Calculated properties

Within LDA, a (111) superlattice of perovskite SrTiO3 and SrSnO3 (3 and 1 cation planes in turn, stress-free, space group C2/m, pseudocubic axes a ≤ b ≤ c) (remark: the same calculation in r2SCAN+rVV10 missed its lab check; its symmetry isn't settled; omits the quantum motion that keeps real SrTiO3 non-polar) is found to have a soft-mode frequency along a of 144 cm-1, a soft-mode frequency along b of 95 cm-1, a soft-mode frequency along c of 95 cm-1, a soft-mode share of the ionic permittivity along a of 0.59, a soft-mode share of the ionic permittivity along b of 0.34 and a soft-mode share of the ionic permittivity along c of 0.34.

rutile-structured TiO2 with 1 aluminum substituted for titanium and 1 interstitially incorporated hydrogen per 8 formula units (0% biaxially strained (110) film, most favorable arrangement found, P1 structure, a ≤ b in the ideal rutile setting) was studied in PBEsol (remark: the same calculation in r2SCAN+rVV10 missed its lab check; the cell is polar, so this may be a frozen ferroelectric's response; r2SCAN+rVV10 missed a lab check of how strain shifts anatase's soft mode; undoped rutile TiO2 comes out much too soft), where its soft-mode frequency along a equals 74 cm-1, its soft-mode frequency along b equals 98 cm-1, its soft-mode frequency along c equals 94 cm-1, its soft-mode share of the ionic permittivity along a equals 0.11, its soft-mode share of the ionic permittivity along b equals 0.31 and its soft-mode share of the ionic permittivity along c equals 0.63.

anatase TiO2 with 1 Ba for Ti and 2 interstitial H in 16 formula units (lowest arrangement found, stress-free, space group C2, the ideal anatase cell's axes a ≤ b) was studied in r2SCAN+rVV10 (remark: this method missed its lab check), where its soft-mode frequency along a equals 258 cm-1, its soft-mode frequency along b equals 258 cm-1, its soft-mode frequency along c equals 337 cm-1, its soft-mode share of the ionic permittivity along a equals 0.24, its soft-mode share of the ionic permittivity along b equals 0.24 and its soft-mode share of the ionic permittivity along c equals 0.15.

Within LDA, a rutile cell of 12 TiO2 formula units with 2 Ti replaced with Nd and 1 O atom removed (stress-free P1 cell, most stable atomic arrangement found, axes from the ideal rutile unit cell (a ≤ b)) (remark: the same calculation in r2SCAN+rVV10 missed its lab check; the rutile cell is partly reconstructed; the rutile cell can't hold a distortion that may lower it; the cell is polar, so this may be a frozen ferroelectric's response; undoped rutile TiO2 comes out much too soft) is found to have a soft-mode frequency along a of 130 cm-1, a soft-mode frequency along b of 163 cm-1, a soft-mode frequency along c of 356 cm-1, a soft-mode share of the ionic permittivity along a of 0.13, a soft-mode share of the ionic permittivity along b of 0.10 and a soft-mode share of the ionic permittivity along c of 0.09.

Within LDA, a rutile cell of 8 TiO2 formula units with 2 Ti replaced with Sc and 1 O atom removed (coherent epitaxial (101) film on IrO2, most stable of the arrangements tested, P1 structure, in the ideal rutile frame) (remark: the same calculation in r2SCAN+rVV10 missed its lab check; r2SCAN+rVV10 missed a lab check of how strain shifts anatase's soft mode; undoped rutile TiO2 comes out much too soft) is found to have a soft-mode frequency along a of 223 cm-1, a soft-mode frequency along b of 223 cm-1, a soft-mode frequency along c of 279 cm-1, a soft-mode share of the ionic permittivity along a of 0.19, a soft-mode share of the ionic permittivity along b of 0.22 and a soft-mode share of the ionic permittivity along c of 0.27.

Within PBEsol, the perovskite modification of SrTiO3 (P1 phase, (111) thin film with +1% in-plane biaxial strain, axes apc ≤ bpc ≤ cpc) (remark: the same calculation in r2SCAN+rVV10 missed its lab check; functionals disagree on how polar it is; the cell is polar, so this may be a frozen ferroelectric's response; r2SCAN+rVV10 missed a lab check of how strain shifts anatase's soft mode; omits the quantum motion that keeps real SrTiO3 non-polar) is found to have a soft-mode frequency along a of 29 cm-1, a soft-mode frequency along b of 29 cm-1, a soft-mode frequency along c of 29 cm-1, a soft-mode share of the ionic permittivity along a of 0.16, a soft-mode share of the ionic permittivity along b of 0.19 and a soft-mode share of the ionic permittivity along c of 0.30.

Within r2SCAN+rVV10, the perovskite modification of BaTiO3 (epitaxial (001) film, 0% in-plane biaxial strain, R3m symmetry, axes apc ≤ bpc) (remark: this method missed its lab check; the cell is polar, so this may be a frozen ferroelectric's response; r2SCAN+rVV10 missed a lab check of how strain shifts anatase's soft mode) is found to have a soft-mode frequency along a of 175 cm-1, a soft-mode frequency along b of 175 cm-1, a soft-mode frequency along c of 177 cm-1, a soft-mode share of the ionic permittivity along a of 0.15, a soft-mode share of the ionic permittivity along b of 0.15 and a soft-mode share of the ionic permittivity along c of 0.21.

Within r2SCAN+rVV10, RP Ba3Ti2O7 ((001) film at 0% biaxial strain, space group Fmm2, the ideal Ruddlesden-Popper cell's axes a ≤ b) (remark: this method missed its lab check; functionals disagree on how polar it is; the cell is polar, so this may be a frozen ferroelectric's response; r2SCAN+rVV10 missed a lab check of how strain shifts anatase's soft mode) is found to have a soft-mode frequency along a of 160 cm-1, a soft-mode frequency along b of 160 cm-1, a soft-mode frequency along c of 140 cm-1, a soft-mode share of the ionic permittivity along a of 0.49, a soft-mode share of the ionic permittivity along b of 0.49 and a soft-mode share of the ionic permittivity along c of 0.12.

Within PBEsol, rutile TiO2 ((110) film strained 25% of the way to the lattice of SnO2, space group Ima2, the ideal rutile cell's axes a ≤ b) (remark: the same calculation in r2SCAN+rVV10 missed its lab check; functionals disagree on whether it's polar; the cell is polar, so this may be a frozen ferroelectric's response; r2SCAN+rVV10 missed a lab check of how strain shifts anatase's soft mode; undoped rutile TiO2 comes out much too soft) is found to have a soft-mode frequency along a of 79 cm-1, a soft-mode frequency along b of 79 cm-1, a soft-mode frequency along c of 37 cm-1, a soft-mode share of the ionic permittivity along a of 0.26, a soft-mode share of the ionic permittivity along b of 0.26 and a soft-mode share of the ionic permittivity along c of 0.81.

Within r2SCAN+rVV10, Si-substituted rutile TiO2 (1 Si_Ti per 8-f.u. cell) ((001) film, +2% epitaxial strain, C2 phase, parent rutile axes a ≤ b) (remark: this method missed its lab check; functionals disagree on how polar it is; the cell is polar, so this may be a frozen ferroelectric's response; r2SCAN+rVV10 missed a lab check of how strain shifts anatase's soft mode; undoped rutile TiO2 comes out much too soft) is found to have a soft-mode frequency along a of 91 cm-1, a soft-mode frequency along b of 91 cm-1, a soft-mode frequency along c of 142 cm-1, a soft-mode share of the ionic permittivity along a of 0.11, a soft-mode share of the ionic permittivity along b of 0.11 and a soft-mode share of the ionic permittivity along c of 0.24.

Within LDA, RP Sr4Ti3O10 ((001) film at -0.5% biaxial strain, space group Cmce, the ideal Ruddlesden-Popper cell's axes a ≤ b) (remark: the same calculation in r2SCAN+rVV10 missed its lab check; r2SCAN+rVV10 missed a lab check of how strain shifts anatase's soft mode) is found to have a soft-mode frequency along a of 105 cm-1, a soft-mode frequency along b of 105 cm-1, a soft-mode frequency along c of 190 cm-1, a soft-mode share of the ionic permittivity along a of 0.13, a soft-mode share of the ionic permittivity along b of 0.13 and a soft-mode share of the ionic permittivity along c of 0.30.

Ba-doped SrTiO3 perovskite (4 Ba replacing Sr per 8 f.u.) (one quasi-random cell, (001) film at +3% biaxial strain, space group Ama2, pseudocubic axes a ≤ b) was studied in PBEsol (remark: the same calculation in r2SCAN+rVV10 missed its lab check; for one orientation of the dopants; the cell is polar, so this may be a frozen ferroelectric's response; r2SCAN+rVV10 missed a lab check of how strain shifts anatase's soft mode; omits the quantum motion that keeps real SrTiO3 non-polar), where its soft-mode frequency along a equals 130 cm-1, its soft-mode frequency along b equals 130 cm-1, its soft-mode frequency along c equals 142 cm-1, its soft-mode share of the ionic permittivity along a equals 0.22, its soft-mode share of the ionic permittivity along b equals 0.22 and its soft-mode share of the ionic permittivity along c equals 0.26.